[HSE12s] Ba4AgAu2Bi in R3m, R3m order with 25% unlike pairs: calculated E_gap = 0.00 eV
[M11] Ga5P2As2Sb in C2: calculated E_gap = 5.54 eV
[PBEsol] ZrTi5Fe4Cu2 in I4/mmm: calculated E_gap = 0.00 eV
[PBEsol+D3(BJ)] CsBrF6 in R-3m: calculated E_gap = 3.72 eV
[LDA] Mg2Ag3Cd3 in P-6m2, -0.8% uniaxial strain along [1-100]: calculated E_gap = 0.00 eV
[SCAN+rVV10] Ta5NbC3 in P31m: calculated E_gap = 0.00 eV
[PBEsol] Zr2PdNi3Al2 in P3m1: calculated E_gap = 0.00 eV
[r2SCAN] Hf3TiPt6 in Amm2, -0.5% biaxial strain in the (001) plane: calculated E_gap = 0.00 eV
[HSE06+D3(BJ)] Ag2TiCl6 in R-3: calculated E_gap = 2.81 eV
[PBEsol] TiNiPt2AlGa in Amm2: calculated E_gap = 0.00 eV
[LDA] CsInMo2O8 in P-3m1: calculated E_gap = 4.11 eV
[r2SCAN+D3(BJ)] CBrN in I4mm, at 4 GPa: calculated E_gap = 4.28 eV
[GFN1-xTB (tight binding)] AlB5N3P3 in Amm2: calculated E_gap = 0.00 eV
[r2SCAN] ScMn2B6 in Immm, no spin: calculated E_gap = 0.00 eV
[PBEsol] Ba3FeSn2O9 in P-3m1, at 5 GPa: calculated E_gap = 0.00 eV
[HSE06] Ca2Ni3CuSnSi in P3m1: calculated E_gap = 0.00 eV
[HSE06@PBE] KNaTa2O6 in Amm2, at 7.5 GPa: calculated E_gap = 4.09 eV
[r2SCAN] SrPb2SnTe4 in P4/mmm, +1.5% shear strain between [110] and [001]: calculated E_gap = 0.93 eV
[HSE06] IrIn2 in Fddd, +1.5% biaxial strain in the (001) plane: calculated E_gap = 0.00 eV
[DD-RSH-CAM] C5H5NO3S in P2_1/c: calculated E_gap = 6.25 eV
[PBEsol] Co2PtCu4 in Imm2, on the lattice of Co2PtNi4: calculated E_gap = 0.00 eV
[GW (G0W0 from HSE06)] PtSeO4 in Cmcm, at 5 GPa: calculated E_gap = 2.07 eV
[HSE06+D3] C4H4O2 in P2_1, at 2 GPa: calculated E_gap = 4.86 eV
[GW (G0W0 from r2SCAN)] BaSrAg2O8 in P1: calculated E_gap = 2.09 eV